Q: What does optB88-vdW give for Al2NP (space group P-4m2, #115) (remark: doubtful: the average over energy may be far from the value at the Fermi level itself, and can even change the other way)?
A: The near-Fermi-level density of states (DOS, window half-width ≈ 0.4 eV) is 0.142 states/eV per atom.

Q: What does mBEEF give for the point defect In_V in CV2 (space group P-3m1, #164) (1 of 18 replaced)?
A: The near-Fermi-level density of states (DOS, window half-width ≈ 0.4 eV) is 0.537 states/eV per atom.

Q: What does LDA give for Au32Al15Ge (space group I4/mmm)?
A: The near-Fermi-level density of states (DOS, window half-width ≈ 0.4 eV) is 0.235 states/eV per atom.

Task: estimate the HISS result for the point defect Cu_Co (site 1 of 2) in Y5Co2Si (space group Fmmm, #69) (1 of 8 replaced) (remark: doubtful: it relaxed to a cell whose proportions differ from the given one's by over 8%).
Answer: near-Fermi-level density of states (DOS, window half-width ≈ 0.4 eV) 0.619 states/eV per atom

Task: estimate the PBEsol result for In7N3P3As (space group Cm, #8).
Answer: near-Fermi-level density of states (DOS, window half-width ≈ 0.4 eV) 0.051 states/eV per atom, Voigt–Reuss–Hill shear modulus 34.90 GPa, isotropic Young's modulus in the Voigt–Reuss–Hill (VRH) scheme 92.10 GPa, Poisson's ratio (Voigt–Reuss–Hill average) 0.319 and Vickers hardness HV from an empirical formula 5.270 GPa

Task: estimate the rVV10 result for Bi substituting for Hf (site 1 of 2) in TiHf2TaSe8 (space group P2/m) (1 in 4).
Answer: near-Fermi-level density of states (DOS, window half-width ≈ 0.4 eV) 0.519 states/eV per atom

Q: What does LDA give for the point defect Ca_Mg (11-fold site) in Mg4Ag2Cu (space group R-3m, #166) (1 of 16 replaced)?
A: The near-Fermi-level density of states (DOS, window half-width ≈ 0.4 eV) is 0.335 states/eV per atom.

Task: estimate the r2SCAN+rVV10 result for the point defect S_Mo^{0} (site 1 of 2) in VMo2NbS8 (space group Cm, #8) (supercell size: 24 atoms).
Answer: near-Fermi-level density of states (DOS, window half-width ≈ 0.4 eV) 0.414 states/eV per atom

Task: estimate the r2SCAN result for the point defect V_P^{0} in Ba4GeP (space group P4/mmm, #123) (supercell size: 24 atoms) (remark: doubtful: the average over energy may be far from the value at the Fermi level itself, and can even change the other way).
Answer: near-Fermi-level density of states (DOS, window half-width ≈ 0.4 eV) 0.635 states/eV per atom

Task: estimate the r2SCAN result for LaPtAl (space group Pnma, #62).
Answer: near-Fermi-level density of states (DOS, window half-width ≈ 0.4 eV) 0.490 states/eV per atom

Q: What does r2SCAN+SOC give for the point defect Hf_Sc (next to 10 In and 2 Sc) in Sc3In7 (space group P-1, #2) (1 of 9 replaced)?
A: The near-Fermi-level density of states (DOS, window half-width ≈ 0.4 eV) is 0.471 states/eV per atom.

Q: What does PBEsol give for LaAg2O4 (space group C2/c, #15)?
A: The near-Fermi-level density of states (DOS, window half-width ≈ 0.4 eV) is 0.480 states/eV per atom.

Task: estimate the r2SCAN result for the point defect Ti_Hf in HfZr3N4 (space group P-6m2, #187) (1 of 4 replaced).
Answer: near-Fermi-level density of states (DOS, window half-width ≈ 0.4 eV) 0.270 states/eV per atom

Q: What does r2SCAN give for the point defect V_Y^{0} in YNiGa (space group Pnma, #62) (supercell size: 24 atoms)?
A: The near-Fermi-level density of states (DOS, window half-width ≈ 0.4 eV) is 0.633 states/eV per atom.

Task: estimate the r2SCAN result for the point defect Ge_Ga (next to 1 Ga and 3 Pt) in Y3PtGa3 (space group P-1, #2) (1 of 12 replaced).
Answer: near-Fermi-level density of states (DOS, window half-width ≈ 0.4 eV) 0.543 states/eV per atom

Q: What does HSE06 give for LiZrCu2Au2 (space group Imm2, #44)?
A: The near-Fermi-level density of states (DOS, window half-width ≈ 0.4 eV) is 0.434 states/eV per atom.